Computed values

monoclinic double perovskite Sr2YNbO6 | an optimally tuned hybrid (PBE-based, with a spin-orbit correction) | offset of the lowest direct gap above the band gap, calculated with the optimally tuned hybrid: 0.03 eV
Ca2(CO3)F2 in Pbcn | an optimally tuned hybrid (PBE-based) | offset of the lowest direct gap above the band gap, calculated with the optimally tuned hybrid: 0.02 eV | tuned short-range exact-exchange admixture: 42.9 % | spatial spread of the Wannier orbital on which the hybrid functional is tuned: 3.27 Å²
Mg4TiN4 in Cmcm | an optimally tuned hybrid (PBE-based) | offset of the lowest direct gap above the band gap, calculated with the optimally tuned hybrid: 0.02 eV | tuned short-range exact-exchange admixture: 20.1 % | spatial spread of the Wannier orbital on which the hybrid functional is tuned: 1.56 Å²
LaSF in P4/nmm | an optimally tuned hybrid (PBE-based, with a spin-orbit correction) | offset of the lowest direct gap above the band gap, calculated with the optimally tuned hybrid: 0.00 eV
CaO in Pm-3m | an optimally tuned hybrid (PBE-based) | offset of the lowest direct gap above the band gap, calculated with the optimally tuned hybrid: 0.35 eV | tuned short-range exact-exchange admixture: 26.9 % | spatial spread of the Wannier orbital on which the hybrid functional is tuned: 1.25 Å²